Computed values

When a Ge–O defect pair (Ge_Si–O_i) in alpha-quartz SiO2 (most stable geometry for each charge state) is calculated with HSE (remark: not checked against measurements), the (0/-1) thermodynamic transition level above the valence band edge is 3.88 eV, the pressure coefficient of the (0/-1) charge transition level with respect to the valence band edge is -21 meV/GPa and the shift per unit pressure of the (0/-1) trap depth measured from the conduction band edge, E_C − E_T is 126 meV/GPa.